DFT results

* SnSe2O6 (Pa-3), -1.5% uniaxial strain along [001]: DFT (PBEsol) E_strain 0.305 meV atom⁻¹, uniaxial stress (tension positive) -0.347 GPa